Simulation summary

amorphous InGaZnO_x (In/Ga/Zn molar ratio 1/3/6), Zn atom (neighbours O at 1.83, 1.88 and 1.89 Å; nearest metal Zn at 2.99 Å; 2.62 Å from the defect) at an O vacancy (charge +2; the missing O was bonded to 4 Zn; nearest metals Zn at 2.1 Å, Zn at 2.6 Å, Zn at 2.8 Å, Zn at 2.9 Å and Ga at 3.5 Å) | LAK ΔSCF on r2SCAN geometries (remark: not checked against measurements; a learned potential made the glass; without the cell's charged background, about 0.2 eV higher per unit of positive charge) | Zn 2p core-level shift (CLS) from the mean Zn binding energy in the pristine film 0.70 eV